Calculated properties

rev-vdW-DF2 gives BH₃ adsorbed on the Mo(321) surface with 1.8 preadsorbed acetylacetonate ligands per nm² (1.67 nm² cell, acac: acetylacetonate) (remark: the layer has a lower arrangement that the search missed) a smallest bond length between B of the adsorbate and Mo of the surface of 2.35 angstrom, a smallest bond length between H of the adsorbate and Mo of the surface of 1.90 angstrom and a longest B–H bond in the adsorbed species of 1.39 angstrom.